Computed values

Crystal & Symmetry & System & Functional & Remark & Result \\
\hline
GaN$_6$Sc$_2$Y$_3$ & Cm, No. 8 & - & PBEsol & - & hole effective mass (harmonic mean over directions) 0.482 mₑ \\
iodic anhydride & P2$_1$/c, No. 14 & +1.5% biaxial strain in the (010) plane & r2SCAN & doubtful & hole effective mass (harmonic mean over directions) 2.702 mₑ \\
BNbO4 & I41/amd & - & PBE & - & hole effective mass (harmonic mean over directions) 1.903 mₑ \\
AlH$_4$Tl & I4/mcm, No. 140 & +4.5% biaxial strain in the (001) plane & PW91 & doubtful: the gap is so narrow that the bands may be inverted & hole effective mass (harmonic mean over directions) 0.397 mₑ \\
GeMn$_2$MoO$_7$ & Cm, No. 8 & - & PBEsol & - & hole effective mass (harmonic mean over directions) 1.623 mₑ; largest local magnetic moment (spin contribution) 4.310 μ_B \\
SnSiO4 & I41md & - & BLYP & - & hole effective mass (harmonic mean over directions) 1.427 mₑ \\
CdMgO$_6$Sn$_2$ & R3, No. 146 & +4.5% uniaxial strain along [0001] & PBE & - & hole effective mass (harmonic mean over directions) 2.246 mₑ \\
AlB$_6$Sb$_7$ & Cm, No. 8 & - & PBE & doubtful: the gap is so narrow that the bands may be inverted & hole effective mass (harmonic mean over directions) 0.217 mₑ \\